Simulation summary

tetragonal Rb2LiScSb2 (rubidium lithium scandium antimonide) (space group P-4m2) was studied in r²SCAN, where its total magnetic moment per atom equals 0.0 μB per atom. Within r2SCAN+U, FeRe2O8 (space group R-3) (remark: the magnetic order is undecided) is found to have a total magnetic moment per atom of 0.0 μB per atom. Within HSEsol, triclinic BaGa2GeTe6 (space group P1) is found to have a total magnetic moment per atom of 0.0 μB per atom. tetragonal CsW2Cl7 (cesium tungsten chloride) (space group P4_2/mmc) was studied in r2SCAN+U, where its total magnetic moment per atom equals 0.0 μB per atom. orthorhombic Na-Al-Sn-Bi compound Na3Al2Sn2Bi (space group Cmcm) was studied in r2SCAN+rVV10, where its total magnetic moment per atom equals 0.0 μB per atom. orthorhombic CdBrF (space group Imma) was studied in r²SCAN, where its total magnetic moment per atom equals 0.0 μB per atom. NaMnVF6 (space group P-31c) was studied in GGA-PBE, where its total magnetic moment per atom equals 0.3 μB per atom. Within r²SCAN, monoclinic B2Te2O7 (space group C2) is found to have a total magnetic moment per atom of 0.0 μB per atom. Within r²SCAN, tetragonal BaAgGe5 (barium silver germanide) (space group I-4m2) is found to have a total magnetic moment per atom of 0.0 μB per atom. Within r²SCAN, orthorhombic Li3TaS4 (lithium tantalum sulfide) (space group Pmn2_1) is found to have a total magnetic moment per atom of 0.0 μB per atom. Within r²SCAN, orthorhombic Li2CuPO4 (space group Pmn2_1) is found to have a total magnetic moment per atom of 0.0 μB per atom. Within r²SCAN, rhombohedral Hf2CoRhAs2 (hafnium cobalt rhodium arsenide) (space group R3m) is found to have a total magnetic moment per atom of 0.0 μB per atom.